DFT results

We ran r2SCAN on CoNi2Te2 in C2, no. 5 and found that its ΔHf is -0.05 eV atom⁻¹.

We ran r²SCAN+rVV10 on Ca2P2Se6 in R-3 and found that its ΔHf is -1.02 eV atom⁻¹.

We ran PBE on NdCrO4 in I41/amd and found that its ΔHf is -2.59 eV atom⁻¹.

We ran r2SCAN on Cs2HfSSe2 in Cmcm, no. 63 and found that its ΔHf is -1.65 eV atom⁻¹.

We ran rev-vdW-DF2 on NaLuS2 (sodium lutetium sulfide) in R-3m, no. 166 and found that its ΔHf is -1.92 eV atom⁻¹.

We ran r2SCAN on CsNaMgI4 in I-4 and found that its ΔHf is -1.45 eV atom⁻¹.

We ran r2SCAN on CoCu2Ga6 in Immm, no. 71 and found that its ΔHf is -0.11 eV atom⁻¹.

When AgLi2Sb in F-43m, no. 216 is calculated with r2SCAN, the ΔHf is -0.51 eV atom⁻¹.

When CrLiO4Sn in Imma, no. 74 is calculated with r²SCAN+U, the ΔHf is -2.19 eV atom⁻¹.

We ran r²SCAN+U on K6Mn6Ni5O23 in P-1, no. 2 and found that its ΔHf is -1.64 eV atom⁻¹.

We ran r²SCAN+rVV10 on Cl2CsTl in Fm-3m, no. 225 and found that its ΔHf is -1.75 eV atom⁻¹.

When CuF6Hf in I4/mmm, no. 139 is calculated with r2SCAN, the ΔHf is -3.19 eV atom⁻¹.